HgGeZn2Te4 (space group C2/m) by r²SCAN -> enthalpy of formation -0.14 eV/atom